When rocksalt lutetium bismuthide is calculated with DFT-PBEsol, the density of states N(E) averaged over approximately EF ± 0.4 eV is 0.170 states/eV per atom.
We ran GW (G0W0@r²SCAN) on 3C-silicon carbide and found that its calculated E_gap is 2.40 eV. When it is measured, the band gap is 2.2 eV (3C, 298 K).
We ran SevenNet-0 (machine-learned potential) on TaTiIr₁₀ [Pmmm, #47] and found that its average volume per atom is 14.8 A^3/atom.
When ordered Mg₀.₆Hg₀.₂Zn₀.₂S [R3m, #160] is calculated with DFT-r2SCAN, the average volume per atom is 22.6 A^3/atom.
We ran PET-OMat-S (machine-learned potential) on Rb₂InBiI₆ [Fm-3m, #225] and found that its average volume per atom is 51.6 A^3/atom.
We ran vdW-DF on VW₂S₆ [Cm, #8] (remark: doubtful: it includes the strain energy of another functional's geometry) and found that its ΔEf is -0.95 eV/atom.
We ran DFT (LDA) on NaSrSb [P6₃/mmc, #194] and found that its average volume per atom is 29.8 A^3/atom.
We ran GLLB-SC on ZnGaAlS₄ [I-4, #82] (at 0.5 GPa) and found that its CBM effective mass is 0.30 mₑ.
We ran DFT (LDA) on SbGa3P2As2 [Cm] and found that its ΔEf is -0.10 eV/atom.
When CuCNO [P63mc] is calculated with SevenNet-0 (machine-learned potential), the minimum optical phonon frequency ω_min at the Γ point (imaginary modes negative) is -120.2 cm⁻¹.
When Lu2ScAlO6 [C2/m] (-3% uniaxial strain along [010]) is calculated with DFT-PBEsol, the directionally averaged hole effective mass (harmonic mean) is 1.101 mₑ, the ΔE vs. the undeformed cell is 8.239 meV/atom and the σ (uniaxial, tension positive) is -8.040 GPa.
When Li9NTe3 [Pm-3m] is calculated with DFT-PBEsol, the ΔEf is -0.84 eV/atom.